Computed values

r2SCAN meta-GGA run on WOs3 [P63/mmc, #194], (10-10) surface plane finished: vacuum work function = 5.00 eV
r2SCAN meta-GGA run on Rh2FeIn [Fm-3m, #225], (221) surface plane finished: vacuum work function = 4.32 eV
r2SCAN meta-GGA run on Co2Pt3 [P-3m1, #164], (0001) surface plane finished: vacuum work function = 4.95 eV
r2SCAN meta-GGA run on MnZn2 [Fd-3m, #227], (110) surface plane finished: vacuum work function = 4.34 eV
r2SCAN meta-GGA run on CrRu3Si2 [P-3m1], (11-20) surface finished: vacuum work function = 4.69 eV
r²SCAN+rVV10 run on Mn2HgSn [C2/m], (22-1) surface finished: vacuum work function = 4.23 eV
r2SCAN meta-GGA run on Mn2Pt2AlSi [P21/m, #11], (102) surface plane finished: vacuum work function = 4.33 eV
DFT (PBEsol) run on VCrCo2Si2 [P21/m, #11], (20-1) surface plane finished: vacuum work function = 4.58 eV
r²SCAN+rVV10 run on SrCaAu2As2 [P-3m1, #164], (01-12) surface plane finished: vacuum work function = 3.61 eV
r2SCAN meta-GGA run on TcO2 [P42/mnm], (111) surface finished: vacuum work function = 5.17 eV
r2SCAN meta-GGA run on MoAl5 [P6322, #182], (11-20) surface plane finished: vacuum work function = 4.23 eV
r2SCAN meta-GGA run on ScPtAs [F-43m, #216], (100) surface plane finished: vacuum work function = 4.09 eV